Simulation summary

1. C2 Hf1 Nb2 (C2/c, No. 15): r2SCAN mass density 9.44 g/cc, energy above the lowest-energy combination of other phases 88 meV per atom, cohesive energy (E_coh) 7.59 eV atom⁻¹, density of states at the Fermi level 0.45 per eV per atom
2. TiNiSi-type MnCoSi: r2SCAN mass density 6.54 g/cc, energy above the lowest-energy combination of other phases -12 meV per atom, cohesive energy (E_coh) 4.66 eV atom⁻¹, density of states at the Fermi level 0.20 per eV per atom
3. N4 Sc1 Zr3 (Pm3̄m, No. 221): r2SCAN mass density 6.55 g/cc, energy above the lowest-energy combination of other phases 5 meV per atom, cohesive energy (E_coh) 7.06 eV atom⁻¹, density of states at the Fermi level 0.28 per eV per atom
4. NdNi2Bi2 (P4/nmm): r2SCAN mass density 10.46 g/cc, energy above the lowest-energy combination of other phases 131 meV per atom, density of states at the Fermi level 0.43 per eV per atom